Computed values

When an antimony substitutional on zinc (SbZn) in monoclinic Cd$_2$ZnWO$_6$ (P2$_1$/c) (substituted fraction x = 1/4) is calculated with r2SCAN meta-GGA, the substitution energy E$_{sub}$ is 3.11 eV.
When AgZn2GaSe4 (Fmm2) is calculated with r2SCAN meta-GGA, the hole effective mass (harmonic mean over directions) is 0.314 m_e.
When Ru substituting for Rh in ScRhTe (F-43m) (1 in 8) is calculated with HSE06 hybrid DFT, the calculated largest energy gap near the Fermi level is 0.905 eV and the calculated energy gap between occupied and unoccupied states is 0.000 eV.
We ran MACE-MPA-0 (machine-learned potential) on tetragonal ZrAuCu (I4mm) and found that its Hill-averaged shear modulus G$_H$ is 24.07 GPa, its Young's modulus E in the Hill approximation is 68.20 GPa, its C$_{11}$ is 136.9 GPa, its C$_{12}$ is 131.6 GPa, its C$_{13}$ is 122.7 GPa and its C$_{33}$ is 225.6 GPa.
We ran MACE-MPA-0 (machine-learned potential) on tetragonal FeIr$_5$In$_4$ (P4/mmm) and found that its Hill-averaged shear modulus G$_H$ is 52.20 GPa, its Young's modulus E in the Hill approximation is 143.0 GPa, its C$_{11}$ is 268.2 GPa, its C$_{12}$ is 106.0 GPa, its C$_{13}$ is 173.7 GPa and its C$_{33}$ is 199.9 GPa.
We ran DFT (PBEsol) on trigonal TaWCo$_4$ (10$\bar{1}$0) (P$\bar{3}$m1) (t$_{film}$ = 8.1 Å) and found that its near-Fermi-level density of states (DOS, window half-width ≈ 0.2 eV) is 1.400 states/eV per atom.
We ran PET-OMAD-S (machine-learned potential) on orthorhombic MoPt$_2$SiGe$_2$ (Pmc2$_1$) and found that its bulk modulus B$_0$ is 182 GPa.
We ran r2SCAN meta-GGA on rhombohedral K$_2$AgNiBr$_6$ (R$\bar{3}$) and found that its magnetic moment is 0.10 μ_B/atom.
When tetragonal Pb$_4$CdS$_5$ (110) (I4) (t$_{film}$ = 12.9 Å) is calculated with r²SCAN+rVV10+SOC, the ionization energy is 4.75 eV.
We ran DFT (PBEsol) on the (100) surface of Cu2SiS3 (Imm2) (10.9 Å film) and found that its ionization energy is 5.33 eV.
When tetragonal AuAg$_5$ (110) (P4/mmm) (t$_{film}$ = 6.1 Å) is calculated with r²SCAN+SOC, the near-Fermi-level density of states (DOS, window half-width ≈ 0.2 eV) is 0.302 states/eV per atom.
We ran GW (G0W0 from r²SCAN) on trigonal Ga$_8$P$_5$As$_3$ (P3m1) and found that its calculated largest energy gap near the Fermi level is 1.735 eV and its calculated energy gap between occupied and unoccupied states is 1.735 eV.